compound	symmetry	system	method	remark	E_form [eV]
Nb3V8Al	P3m1	neutral Al-on-Nb antisite (next to 4 Nb and 12 V), 36-atom cell, from the pure elements	HSE	doubtful: it includes the strain energy of another functional's geometry	0.3
tetragonal La5AgSn2	I4/mmm	La_Ag^{0} defect, 32-site supercell, all Δμ = 0 relative to the elemental phases	HSE	doubtful: it includes the strain energy of another functional's geometry	-0.5
rhombohedral LaAgSeTe	R-3m	v_Ag^{0} defect, 32-site supercell, all Δμ = 0 relative to the elemental phases	GGA-PBEsol	-	0.6
rhombohedral Pt2Cu2Al	R-3m	v_Cu^{0} defect, 35-site supercell, all Δμ = 0 relative to the elemental phases	rev-vdW-DF2	doubtful: it includes the strain energy of another functional's geometry	1.1
hexagonal Mg3Zr	P63/mmc	v_Zr^{0} defect, 24-atom host supercell, Zr-rich regime	rSCAN	doubtful: it includes the strain energy of another functional's geometry	1.0
rhombohedral CuCo3Ni2S8	R3m	Cu_Co^{0} defect, 28-site supercell, all Δμ = 0 relative to the elemental phases	r2SCAN+rVV10	doubtful: it includes the strain energy of another functional's geometry	1.5
rhombohedral CdSbO3	R3	v_Sb^{0} defect (site 1 of 2), 30-site supercell, all Δμ = 0 relative to the elemental phases	r2SCAN+rVV10	doubtful: it includes the strain energy of another functional's geometry	2.3
monoclinic Sn5Ge4Si3	Cm	v_Ge^{0} defect (next to 2 Ge and 2 Si), 36-site supercell, all Δμ = 0 relative to the elemental phases	PET-OMat-S (machine-learned potential)	-	0.5
2H-NbTe2	-	Te_i^{0} defect, 24-atom host supercell, Te-rich regime	PET-OMat-S (machine-learned potential)	doubtful: it includes the strain energy of another functional's geometry	2.2
monoclinic Pt2Cu3	C2/m	B_i^{0} defect, 30-atom host supercell, Pt-rich regime	r2SCAN+D3(BJ)-ATM	-	0.7
monoclinic USb2O6	C2/m	v_O^{0} defect (next to 1 U), 36-site supercell, all Δμ = 0 relative to the elemental phases	rVV10	-	3.9
hexagonal Mg3BN3	P63/m	v_Mg^{0} defect, 28-site supercell, all Δμ = 0 relative to the elemental phases	r²SCAN	-	5.3
orthorhombic Na2NiVF7	Imma	Va_Ni^{0} defect, 44-site supercell, all Δμ = 0 relative to the elemental phases	r2SCAN+rVV10	not the ground state; doubtful: it includes the strain energy of another functional's geometry	2.3
TaMnB4	P6/mmm	neutral B-on-Mn antisite, 48-atom cell, from the pure elements	r²SCAN	-	4.1
orthorhombic TaW5Mo6	Immm	W_Mo^{0} defect (next to 2 Ta and 6 W), 24-site supercell, all Δμ = 0 relative to the elemental phases	r²SCAN	-	0.1
orthorhombic W2SSe3	Pmm2	v_S^{0} defect, 24-site supercell, all Δμ = 0 relative to the elemental phases	PET-OMat-S+D3(BJ) (machine-learned potential)	-	3.8